At the DFT-r2SCAN level, a phosphorus substitutional on selenium in 2H-WSe2 (P63/mmc) (C_3v-symmetric center with charge -1, 2H host at measured lattice parameters) shows a ⟨d(P–W)⟩ over 3 W neighbors of the defect P of 2.434 Å and a total spin moment m_spin of 0 μB.